orthorhombic ScInO$_{3}$ (Pna2$_{1}$)
functional: PBEsol
volume: 12 Å³ per atom

rhombohedral MgCN$_{2}$ (R$\bar{3}$m)
functional: r2SCAN
static dielectric constant: 8

tetragonal LiPdAu$_{6}$ (I4/mmm)
functional: HSE06
formation energy: -0.2 eV per atom

tetragonal Zn$_{2}$OS (I$\bar{4}$2d)
functional: PBEsol
volume: 15 Å³ per atom